Simulation summary

HISS predicts that the Rb₂NaMnF₆(1 0 0) surface in I4/mmm (slab thickness = 8.8 Å) has a magnetization M of 0.40 μB per atom.
GGA-PBEsol predicts that the TlCoBiCl₆(11-20) surface in P312 (slab thickness = 13.4 Å) has a magnetization M of 0.33 μB per atom.